DFT results

Task: estimate the MACE-MPA-0 (machine-learned potential) result for NiIn<sub>4</sub> in Ccce (remark: doubtful: the cell is unstable against strain in DFT).
Answer: polycrystalline shear modulus in the Voigt-Reuss-Hill approximation 10.89 GPa and Young's modulus (Voigt–Reuss–Hill average) 29.99 GPa